Calculated properties

- CuZnSn₂O₆ (space group No. 146), at 16 GPa: DFT-PBE volumetric strain -8.731 %